GeO2 in non-crystalline form, reaction Ge-O + NH3 → Ge-NH2 + H-O of one molecule with one Ge-O bond, attack on Ge bonded to 4 O, cleaving one typical 1.77 Å bond to O that bridges 2 Ge at 113°
functional: r²SCAN+rVV10
remark: a learned potential made the glass; other bonds change too; the attacked bond doesn't fully break
zero-point correction to ETS, with the free gas and the empty glass as reference: 0.07 eV
ZPE correction to the reaction energy (from the gas-phase molecule and pristine glass): 0.11 eV

hydroxylated hexagonal La2O3(0001), with 10.0 OH per nm², reaction O-H* + TiCl4 → O-TiCl3* + HCl (first ligand exchange), 1.20 nm² cell
functional: r²SCAN+rVV10
remark: the saddle covers only part of the step
ΔZPE of the transition state relative to the separated reactants: 0.04 eV

amorphous Al2SiO5, reaction Si-O + H2 → Si-H + H-O of one molecule with one Si-O bond, at one 1.64 Å bond picked as typical, with the attacked Si bonded to 4 O, and the leaving O to 1 Si and 2 Al at angles of 128° and 132° to the bond
functional: r²SCAN+rVV10
remark: a learned potential made the glass; other bonds change too
zero-point correction to ETS, with the free gas and the empty glass as reference: 0.16 eV
ZPE correction to the reaction energy (from the gas-phase molecule and pristine glass): 0.28 eV

amorphous La2Si2O7, reaction Si-O + HCl → Si-Cl + H-O of one molecule with one Si-O bond, at one 1.69 Å bond picked as typical, with the attacked Si bonded to 4 O, and the leaving O to 2 Si and 1 La at angles of 90° and 135° to the bond
functional: r²SCAN+rVV10
remark: a learned potential made the glass; other bonds change too; the highest of 3 saddles; leaves out any barrier to the bond's final parting; includes a lasting rearrangement of the glass
zero-point correction to ETS, with the free gas and the empty glass as reference: 0.07 eV

Si0.5Ge0.5(100)-(2×1), with one Cl on each dimer atom, etch step (*Ge)SiCl3 + Cl(g) → *Ge• + SiCl4(g) (Cl• breaking the last Si-Ge back bond, from the Si side; once the site has reacted with 2 Cl2), at a site where one Si atom starts bonded to Cl at 2.07, Cl at 2.07, Cl at 2.09, Cl at 2.68, Ge at 2.55 Å, 1.22 nm² cell
functional: r²SCAN+rVV10
remark: includes the strain of a crowded layer; one random arrangement of the alloy; without the halogen atom's spin-orbit coupling
zero-point correction to the apparent activation barrier, measured from the separated reactants: 0.01 eV
zero-point energy contribution to the adsorption energy prior to reaction: 0.01 eV

SiO2 (amorphous, densified), reaction Si-O + NH3 → Si-NH2 + H-O of one molecule with one Si-O bond, attack on Si bonded to 4 O, cleaving one typical 1.61 Å bond to O that bridges 2 Si at 148°
functional: r²SCAN+rVV10
remark: the glass is a bond-switching model; a higher saddle may lie on the way
zero-point correction to ETS, with the free gas and the empty glass as reference: 0.03 eV

silicon-rich hydrogenated amorphous silicon nitride (SiN:H) with 13% H (modelled as Si52N56H16), reaction Si-N + HCl → Si-Cl + H-N of one molecule with one Si-N bond, at one 1.76 Å bond picked for a low product, with the attacked Si bonded to 1 H, 2 N and 1 Si, and the leaving N to 3 Si at angles of 119° and 125° to the bond
functional: r²SCAN+rVV10
remark: the glass is a bond-switching model; the highest of 2 saddles; leaves out any barrier to the bond's final parting; a higher saddle may lie on the way
zero-point correction to ETS, with the free gas and the empty glass as reference: 0.15 eV

GeSe2 in non-crystalline form, reaction Ge-Se + NH3 → Ge-NH2 + H-Se of one molecule with one Ge-Se bond, attack on Ge bonded to 4 Se, cleaving one typical 2.4 Å bond to Se that bridges 2 Ge at 101°
functional: r²SCAN+rVV10
remark: a learned potential made the glass; the highest of 2 saddles; a higher saddle may lie on the way
zero-point correction to ETS, with the free gas and the empty glass as reference: -0.03 eV

fluorinated (111)-oriented slab of bixbyite In2O3 with 3.4 × 10¹⁴ fluorine atoms per cm², ligand transfer F* + SiCl3(CH3) → Cl* + SiFCl2(CH3), which hands Cl to a top In atom (originally bonded to 3 O and 3 F), simulation cell with a 1.78 nm² cross-section parallel to the surface
functional: r²SCAN+rVV10
zero-point correction to the apparent activation barrier, measured from the separated reactants: 0.03 eV
ZPVE correction to ΔE_rxn (separated products relative to separated reactants): 0.02 eV

amorphous Si36O75H6 cell representing SiO2 with one OH per six silicon atoms, reaction Si-OH + CH3OH → Si-OCH3 + H2O of one molecule with one Si-OH bond, local environment of one typical 1.61 Å bond: 4 O around the attacked Si, 1 H and 1 Si on the leaving O, whose remaining bond makes 122° with that bond
functional: r²SCAN+rVV10
remark: the glass is a bond-switching model; the highest of 2 saddles
zero-point correction to ETS, with the free gas and the empty glass as reference: 0.11 eV

β-Si3N4(0001) with 6.0 OH and 6.0 NH per nm², etch step (*N)SiF3 + HF(g) + HF(g) → *NH + HF(g) + SiF4(g) (HF breaking the last Si-N back bond, with a second HF as the proton's relay; once the site has reacted with 2 HF), 1.50 nm² cell
functional: r²SCAN+rVV10
remark: the surface is metastable, as it has a lower form
ZPE(TS) − ZPE(separated reactants): 0.08 eV
ΔE_ZPE (separated reactants → separated products): 0.08 eV

SrTiO3 in non-crystalline form, reaction Ti-O + H2 → Ti-H + H-O of one molecule with one Ti-O bond, at one 1.84 Å bond picked for a low product, with the attacked Ti bonded to 5 O, and the leaving O to 1 Ti and 4 Sr at angles of 89°, 95°, 105° and 159° to the bond
functional: r²SCAN+rVV10
remark: a learned potential made the glass; other bonds change too; reducing the cations instead may be far more favourable; the attacked bond doesn't fully break
zero-point correction to ETS, with the free gas and the empty glass as reference: 0.14 eV
ZPE correction to the reaction energy (from the gas-phase molecule and pristine glass): 0.21 eV

fluorinated wurtzite ZnO(10-10), with 11.9 F per nm², ligand transfer F* + B(OCH3)3 → OCH3* + BF(OCH3)2, which hands OCH3 to a top Zn atom (originally bonded to 4 F and 1 O), 1.34 nm² cell
functional: r²SCAN+rVV10
remark: the saddle covers only a later part of the step; the surface is metastable, as it has a lower form
zero-point correction to the apparent activation barrier, measured from the separated reactants: 0.01 eV

borophosphosilicate glass with three B and two P to 14 Si (modelled as Si28B6P4O75), reaction B-O + HBr → B-Br + H-O of one molecule with one B-O bond, at one 1.35 Å bond picked as typical, with the attacked B bonded to 3 O, and the leaving O to 1 B and 1 Si at an angle of 142° to the bond
functional: r²SCAN+rVV10
remark: the glass is a bond-switching model; the highest of 2 saddles
zero-point correction to ETS, with the free gas and the empty glass as reference: 0.07 eV